| crystal | symmetry | theory | remark | formation energy per atom [eV/atom] |
|---|---|---|---|---|
| Sc2Ni6Ge | C2/m | DFT-PBEsol | - | -0.49 |
| Sc3VO6 | R3 | DFT-PBEsol | - | -3.27 |
| In3Se4 | P-43m | SevenNet-l3i5 (machine-learned potential) | - | -0.51 |
| monoclinic SrLa2SnO6 | P21/c, monoclinic | DFT (LDA) | doubtful: it includes the strain energy of another functional's geometry | -3.08 |
| tetragonal YNi4Sn6 | I-42m, tetragonal | DFT-HSE06 | doubtful: it includes the strain energy of another functional's geometry | -0.33 |
| trigonal Fe2Ga2S5 | P-3m1, trigonal | DFT-HSE06 | not the ground state; doubtful: it includes the strain energy of another functional's geometry | -0.75 |
| orthorhombic In4GaP4Sb | Imm2, orthorhombic | BEEF-vdW | doubtful: it includes the strain energy of another functional's geometry | -0.17 |
| orthorhombic TaRh6Pt5 | Cmmm, orthorhombic | DFT-r2SCAN | - | -0.28 |
| monoclinic SrS6 | C2/c, monoclinic | DFT-PBEsol | - | -0.54 |
| trigonal ScBN2 | P3m1, trigonal | DFT (LDA) | doubtful: it includes the strain energy of another functional's geometry | -1.01 |
| Ca5Ge3O11 | P-1 | DFT-HSE06 | - | -2.57 |
| orthorhombic Ti2PdSiGe | Pmc21, orthorhombic | DFT-HSE06 | - | -0.78 |
| rhombohedral CsRb2Au3SbAs | R3m, rhombohedral | r2SCAN+D3(BJ) | doubtful: it includes the strain energy of another functional's geometry | -0.56 |
| orthorhombic PbSnS2 | Pmmn, orthorhombic | DFT-HSE06 | doubtful: it includes the strain energy of another functional's geometry | -0.43 |
| LaPS | Pnma | DFT-HSE06 | - | -1.86 |
| tetragonal TaWNb2Co6Al6 | I4mm, tetragonal | DFT-PBEsol | - | -0.20 |
| YSO | Cmce | DFT-r2SCAN | - | -2.92 |
| monoclinic Pb3Mg2Sn3S8 | Cm, monoclinic | DFT (LDA) | doubtful: it includes the strain energy of another functional's geometry | -0.91 |
| rhombohedral Pd3Ge4 | R-3m, rhombohedral | DFT-HSE06 | doubtful: it includes the strain energy of another functional's geometry | -0.35 |
| tetragonal Mn4RhCo3 | I4/mmm, tetragonal | r2SCAN+rVV10 | - | -0.22 |
| tetragonal CaCo4As2 | P42/mnm, tetragonal | DFT-PBEsol | - | -0.43 |
| Ru2PtCuAl2 | Cmmm | DFT-HSE06 | doubtful: it includes the strain energy of another functional's geometry | -0.60 |
| Cs2Rb2AgAu3S2Se2 | P1 | DFT-HSE06 | - | -0.81 |
| Ba2CrNbO6 | Fm-3m | r2SCAN-L | not the ground state | -2.98 |
| hexagonal Ti3Ni13 | P-6m2, hexagonal | BEEF-vdW | doubtful: it includes the strain energy of another functional's geometry | -0.30 |
| monoclinic Li4Si2SeS5 | Cm, monoclinic | DFT-PBEsol | - | -1.04 |
| HfNb2Ga2 | P4/mbm | r2SCAN+SOC | - | -0.48 |
| monoclinic Sc6O3N2 | C2/m, monoclinic | DFT-PBEsol | - | -2.52 |
| Ni2Ag2In5Bi | P3m1 | DFT-r2SCAN | - | 0.00 |
| rhombohedral Co2PdNi4 | R3m, rhombohedral | SevenNet-l3i5 (machine-learned potential) | - | 0.04 |
| monoclinic Pd2NiAu3Sn6 | C2/m, monoclinic | DFT (LDA) | doubtful: it includes the strain energy of another functional's geometry | -0.36 |
| InGaSeS | Ima2 | DFT (LDA) | doubtful: it includes the strain energy of another functional's geometry | -0.50 |